Calculated properties

When C on the N site in triclinic Ba8AuN2 (P-1, triclinic) (1 in every 6 substituted) is calculated with AM05 (remark: doubtful: it includes the strain energy of another functional's geometry), the substitutional energy is 3.55 eV.
When Co on the Zn site (6-fold site) in rhombohedral Au6Zn8Sn (R-3, rhombohedral) (1 in every 16 substituted) is calculated with PBEsol, the substitutional energy is 1.65 eV.
When Ga on the Al site in cubic TiCu2Al (Fm-3m, cubic) (1 in every 8 substituted) is calculated with HSE06, the substitutional energy is 0.18 eV.
When Bi substituting for Sn in SnSi5C6 (Pmm2) (1 in 6) is calculated with r2SCAN-L (remark: doubtful: it includes the strain energy of another functional's geometry), the substitutional energy is 2.88 eV.
We ran r2SCAN+rVV10 on Sr on the Ta site (7-fold site) in orthorhombic Ta3B4 (Immm, orthorhombic) (1 in every 15 substituted) (remark: doubtful: it includes the strain energy of another functional's geometry) and found that its substitutional energy is 5.61 eV.
We ran r2SCAN+D4 on Sr on the La site (site 3 of 4) in monoclinic LaP2 (Cc, monoclinic) (1 in every 8 substituted) (remark: doubtful: it includes the strain energy of another functional's geometry) and found that its substitutional energy is 1.83 eV.
When Mo on the Ti site in cubic Ti2WNi (Fm-3m, cubic) (1 in every 16 substituted) is calculated with SOGGA (remark: doubtful: it includes the strain energy of another functional's geometry), the substitutional energy is 0.41 eV.
We ran MS0 on Mg on the In site in tetragonal ordered In0.25Ga0.75 (P4mm, tetragonal) (1 in every 8 substituted) (remark: doubtful: it includes the strain energy of another functional's geometry) and found that its substitutional energy is -0.58 eV.
We ran HSE06 on Pd on the Ag site in orthorhombic Cs4Au3Ag (Pmm2, orthorhombic) (1 in every 4 substituted) (remark: doubtful: it includes the strain energy of another functional's geometry) and found that its substitutional energy is 0.10 eV.
We ran vdW-DF-cx on Hg on the In site in cubic ZnIn2 (Fm-3m, cubic) (1 in every 16 substituted) (remark: doubtful: it includes the strain energy of another functional's geometry) and found that its substitutional energy is -0.09 eV.
We ran r2SCAN on Be substituting for Cu (site 1 of 2) in Cu3AsSe4 (I-42m) (1 in 12) and found that its substitutional energy is -0.70 eV.
We ran r2SCAN on Zn on the Ti site in alpha-TiAu (1 in every 16 substituted) and found that its substitutional energy is 1.12 eV.
We ran HSE06 on C on the N site in rhombohedral Hf2InN (R-3m, rhombohedral) (1 in every 7 substituted) (remark: doubtful: it includes the strain energy of another functional's geometry) and found that its substitutional energy is 0.77 eV.
We ran r2SCAN+SOC on Bi on the Sn site (site 1 of 2) in a sheet of Sn3Se4 (1 in every 12 substituted) (remark: doubtful: the cells may differ in a second way, such as a distortion that only some of them made, so their differences needn't come from the stated change) and found that its substitutional energy is 0.22 eV.
When P substituting for As in SrPdCuAsSb (Cmme) (1 in 6) is calculated with r2SCAN (remark: doubtful: it includes the strain energy of another functional's geometry), the substitutional energy is 0.10 eV.
We ran HSE06 on Cl substituting for S (site 2 of 3) in Cd6S5Se (P1) (1 in 15) (remark: doubtful: it includes the strain energy of another functional's geometry) and found that its substitutional energy is 0.75 eV.
We ran SCAN+rVV10 on Sn on the Pt site (11-fold site) in trigonal Pt2Si (P31m, trigonal) (1 in every 18 substituted) (remark: doubtful: it includes the strain energy of another functional's geometry) and found that its substitutional energy is 2.20 eV.
We ran r2SCAN+rVV10 on Fe on the Pt site (site 1 of 2) in trigonal VPt3S8 (P-3m1, trigonal) (1 in every 9 substituted) (remark: doubtful: the run may have ended in a false, metastable or unconverged electronic or spin state) and found that its substitutional energy is 0.58 eV.
When Zr substituting for Hf (8-fold site) in Hf5In3 (P63/mcm) (1 in 20) is calculated with BLYP (remark: doubtful: it includes the strain energy of another functional's geometry), the substitutional energy is -0.22 eV.
When Ir substituting for Pd in Zr2Pd2InSb (I-42d) (1 in 8) is calculated with HSE06 (remark: doubtful: it includes the strain energy of another functional's geometry), the substitutional energy is 0.00 eV.
When Pb substituting for Ir in LaIr2B2N (I4/mmm) (1 in 10) is calculated with rev-vdW-DF2 (remark: doubtful: it includes the strain energy of another functional's geometry), the substitutional energy is 4.77 eV.
When Ag on the Ni site in tetragonal VNi (P4/nmm, tetragonal) (1 in every 16 substituted) is calculated with r2SCAN, the substitutional energy is 1.66 eV.
We ran HSE06 on Al on the Cd site (site 2 of 3) in monoclinic Cd3PCl3 (Pm, monoclinic) (1 in every 12 substituted) and found that its substitutional energy is 0.45 eV.
When Fe on the Ni site in tetragonal Mn2IrCo2NiGa2 (P-4m2, tetragonal) (1 in every 4 substituted) is calculated with PBEsol, the substitutional energy is 0.40 eV.
We ran r2SCAN on Ir substituting for Nb in L12 NbRu3 (Pm-3m) (1 in 8) (remark: doubtful) and found that its substitutional energy is 0.98 eV.
We ran AM05 on Mg on the Bi site (site 1 of 2) in rhombohedral MnBi2GeS6 (R3, rhombohedral) (1 in every 6 substituted) (remark: not the ground state; doubtful: it includes the strain energy of another functional's geometry) and found that its substitutional energy is -1.25 eV.
When Ge on the P site in tetragonal ordered AlP0.25As0.75 (I-42m, tetragonal) (1 in every 5 substituted) is calculated with r2SCAN+rVV10, the substitutional energy is 2.51 eV.
When Cd on the Li site in rhombohedral LiAlPb2O6 (R3, rhombohedral) (1 in every 4 substituted) is calculated with SCAN (remark: doubtful: it includes the strain energy of another functional's geometry), the substitutional energy is 1.76 eV.
We ran AM05 on Zn on the Cu site in monoclinic AgCu2O4 (C2/c, monoclinic) (1 in every 8 substituted) (remark: doubtful: it includes the strain energy of another functional's geometry) and found that its substitutional energy is -0.75 eV.
When Sc on the La site in rhombohedral perovskite LaCuO3 (1 in every 8 substituted) is calculated with MS1 (remark: doubtful: it includes the strain energy of another functional's geometry), the substitutional energy is 1.21 eV.
When Ga on the Hg site (site 1 of 3) in triclinic MgCd3Hg3S7 (P1, triclinic) (1 in every 6 substituted) is calculated with r2SCAN+D3(BJ)+SOC (remark: doubtful: it includes the strain energy of another functional's geometry), the substitutional energy is -0.54 eV.
When Te on the Se site (site 2 of 3) in trigonal HfPt2S3Se3 (P3m1, trigonal) (1 in every 12 substituted) is calculated with PBEsol (remark: doubtful: it includes the strain energy of another functional's geometry), the substitutional energy is 0.65 eV.